First-principles data

rhombohedral Si5C2Ge2Sn (space group R3m, no. 160) was studied in DFT (PBEsol), where its enthalpy of formation equals 0.4 eV per atom.